DFT results

bare W(110) slab, reaction MoO2Br2 → MoO2Br* + Br* at a full inhibitor layer of bis(dimethylamino)dimethylsilane (bound by SiMe2(NMe2)2 → SiC4H12N* + C2H6N*; 1.3 per nm²), less one molecule per cell,, lateral cell area: 1.48 nm² by r2SCAN+rVV10 (remark: an unconfirmed saddle; other bonds change too) → Bader charge of the reacting W atom at the transition state 0.00 e, Bader charge of the reacting Mo atom at the transition state 1.47 e, Bader charge of the reacting Br atom at the transition state -0.54 e